Simulation summary

crystal  case  theory  remark  intensity-weighted band center in the harmonic approximation [cm⁻¹]  harmonic wavenumber ν̃ of the deuterated analogue (D instead of H) [cm⁻¹]
(001) face of silicon (2×1 structure, rest of the surface covered with H)  band of the rock of SiH3 bonded to Ge (2 modes per cell) at the reacting site after the step SiH3CH3(g) → SiH3* + CH3* (at the two atoms of one dimer (bare Ge and bare Ge)), slab model with a cell area of 2.4 nm²  r2SCAN+rVV10  the product may have lower forms  508  380